Simulation summary

| Compound | Symmetry | System | Method | Remark | Result |
|---|---|---|---|---|---|
| amorphous Ti60Si15C25 | - | melt-quenched, atoms at rest | PBEsol + Kubo-Greenwood | the same calculation in r2SCAN missed its lab check on glasses; some light atoms bonded to each other; a learned potential made the glass | electrical resistivity in the T → 0 limit 213 μΩ-cm |
| cubic Al | Fm$\bar{3}$m | random substitution of aluminum by iridium, N$_{defects}$/N$_{sites}$ = 12.0/100, static ions, directional average | LDA + Kubo-Greenwood on PBEsol geometries | - | ρ$_{res}$ 55.0 μΩ-cm; specific residual resistivity of the defects ρ$_{0}$/c 4.6 μΩ cm per % of sites |
| hexagonal Ru | P6$_{3}$/mmc | random substitution of ruthenium by iodine, N$_{defects}$/N$_{sites}$ = 3.1/100, static ions, directional average | PBEsol + Kubo-Greenwood | - | ρ$_{res}$ 31.1 μΩ-cm; specific residual resistivity of the defects ρ$_{0}$/c 10 μΩ cm per % of sites |
| cubic Mo | Im$\bar{3}$m | random substitution of molybdenum by rhenium, N$_{defects}$/N$_{sites}$ = 6.0/100, static ions, directional average | r2SCAN + Kubo-Greenwood on PBEsol geometries | spin-orbit coupling, which is left out, would probably raise it | ρ$_{res}$ 1.3 μΩ-cm; specific residual resistivity of the defects ρ$_{0}$/c 0.22 μΩ cm per % of sites |